Computed values

According to G0W0@r²SCAN (with r²SCAN's spin-orbit coupling added), rhombohedral Mg3MoO6 (#146) has a calculated minimum direct band gap (G0W0+SOC) of 4.64 eV and a calculated ΔEg (direct minus fundamental, SOC-corrected G0W0) of 0.16 eV.